First-principles data

We ran DFT (r2SCAN) on Ta2Nb5Sn (I4/mmm) and found that its electric field gradient V<sub>zz</sub> at Ta is 17.4 ×10²¹ V/m², its η of the EFG at Ta is 0.00, its magnitude of e²qQ/h at the Ta site is 1337 MHz, its highest pure quadrupole resonance frequency of tantalum is 286 MHz, its electric field gradient V<sub>zz</sub> at Sn is 3.26 ×10²¹ V/m² and its η of the EFG at Sn is 0.00.

We ran DFT (r2SCAN) on Na3Ag(CO3)2 (C2/m) and found that its electric field gradient V<sub>zz</sub> at Ag is 10.5 ×10²¹ V/m², its η of the EFG at Ag is 0.29, its electric field gradient V<sub>zz</sub> at C is 3.03 ×10²¹ V/m² and its η of the EFG at C is 0.09.

When LiCaSnN (I4mm) is calculated with DFT (r2SCAN), the electric field gradient V<sub>zz</sub> at Li is -0.30 ×10²¹ V/m², the η of the EFG at Li is 0.00, the magnitude of e²qQ/h at the Li site is 0.291 MHz, the highest pure quadrupole resonance frequency of lithium is 0.146 MHz, the electric field gradient V<sub>zz</sub> at Ca is 7.06 ×10²¹ V/m² and the η of the EFG at Ca is 0.00.

When Cu<sub>2</sub>NiO<sub>4</sub> (Fdd2) is calculated with r2SCAN+U, the electric field gradient V<sub>zz</sub> at Cu is -14.6 ×10²¹ V/m², the η of the EFG at Cu is 0.01, the magnitude of e²qQ/h at the Cu site is 77.5 MHz, the highest pure quadrupole resonance frequency of copper is 38.7 MHz, the electric field gradient V<sub>zz</sub> at Ni is -5.60 ×10²¹ V/m² and the η of the EFG at Ni is 0.11.